Simulation summary

We ran DFT (r2SCAN) on Pd₃Pt₂Au₂ (No. 2) and found that its Pd 4d partial density of states at the Fermi level per eV per Pd atom is 1.32, its Pt 5d partial density of states at the Fermi level per eV per Pt atom is 1.72 and its Au 5d partial density of states at the Fermi level per eV per Au atom is 0.36.
We ran DFT (r2SCAN) on Sc3Ir2PdAl3 (P-62m) and found that its Sc 3d partial density of states at the Fermi level per eV per Sc atom is 0.77, its Ir 5d partial density of states at the Fermi level per eV per Ir atom is 0.39, its Pd 4d partial density of states at the Fermi level per eV per Pd atom is 0.15 and its Al 3p partial density of states at the Fermi level per eV per Al atom is 0.45.
When SrPt₂CuSi₂ (No. 164) is calculated with DFT (r2SCAN), the Sr 4d partial density of states at the Fermi level per eV per Sr atom is 0.26, the Pt 5d partial density of states at the Fermi level per eV per Pt atom is 0.24, the Cu 3d partial density of states at the Fermi level per eV per Cu atom is 0.14 and the Si 3p partial density of states at the Fermi level per eV per Si atom is 0.34.
When Ag₂AuSiS₄ (No. 121) is calculated with DFT (r2SCAN), the Ag 4d partial density of states at the Fermi level per eV per Ag atom is 0.43, the Au 5d partial density of states at the Fermi level per eV per Au atom is 0.98, the Si 3p partial density of states at the Fermi level per eV per Si atom is 0.053 and the S 3p partial density of states at the Fermi level per eV per S atom is 0.94.